Computed values

Compound; Space group; System; Theory; Remark; Result
monoclinic CdSbTe₃; C2/m, No. 12; -; PBE+D3(BJ); -; average Sb-site bond length (4 nearest neighbors) 2.779 Å
monoclinic Hf₅C₂N₃; C2/m, No. 12; -; DFT (PBE); -; "cell parameter a 10.75 Å; unit cell dimension b 3.242 Å; unit-cell parameter c 7.939 Å; density 13.23 g/cm3; mean nearest-neighbour (NN) spacing 2.277 Å; β angle of the conventional unit cell 119.6 deg"
trigonal ZrSiC₂; P3m1, No. 156; ε_biax = -2% in the (0001) plane; DFT (LDA); -; "strain energy per atom 11.15 meV per atom; average in-plane stress (tensile positive) -7.205 GPa"
orthorhombic ZrSi₂O₆; C222, No. 21; -; HSE06@PBE; -; computed E_g 6.78 eV
trigonal MgCdZnO₃; P3m1, No. 156; -; MACE-MPA-0 (machine-learned potential); -; atomic volume 13.8 Å3/atom
cubic AuIn; Pm3̄m, No. 221; -; rSCAN; doubtful; average v_F 10.74 10⁵ m/s
rhombohedral ordered AlSe₀.₅S₀.₅; R3m, No. 160; -; PBE+D3(BJ); -; atomic volume 22.9 Å3/atom
Ta3NbN4O4; Cm; +2% biaxial strain in the (001) plane; vdW-DF-C09; -; atomic volume 13.8 Å3/atom
cubic LiAg₂Al; Fm3̄m, No. 225; -; DFT (r2SCAN); -; "N(E) within ~0.2 eV of E_F 0.258 states/eV per atom; average v_F 12.74 10⁵ m/s"
CdF2; -; sheet, +3.2% uniaxial strain along a shortest lattice vector; PBE+D3; doubtful; hole conductivity effective mass (directional harmonic mean) 2.883 m_0
orthorhombic ordered AlP₀.₈As₀.₂; Imm2, No. 44; -3% [100] uniaxial strain, lateral dimensions fixed; DFT (PBEsol); doubtful; "mean high-frequency relative permittivity 8.547; direction-averaged n(0) 2.924"
In2SeS; Pm; +2.4% biaxial strain in the (001) plane; PBE+D3(BJ); -; "strain energy per atom 7.569 meV per atom; average in-plane stress (tensile positive) 1.754 GPa"
hexagonal close-packed niobium; -; -; DFT (PBE); -; N(E) within ~0.2 eV of E_F 1.438 states/eV per atom
orthorhombic ZrSbH₃; Cmcm, No. 63; -; DFT (PBE); -; "density 5.919 g/cm3; mean nearest-neighbour (NN) spacing 2.002 Å; cell parameter a 3.885 Å; unit cell dimension b 10.84 Å; unit-cell parameter c 5.758 Å; average Sb-site bond length (2 nearest neighbors) 1.962 Å"
PbSi5Ge5C; Cm; -; DFT (PBEsol); -; atomic volume 20.7 Å3/atom
cubic ScZrPt₄; F4̄3m, No. 216; -; DFT (PBE); -; N(E) within ~0.2 eV of E_F 0.691 states/eV per atom